DFT results

- LiNa2F3 (space group P-3m1), +2% biaxial strain in the (0001) plane, other dimensions held: RPBE calculated smallest direct gap 6.277 eV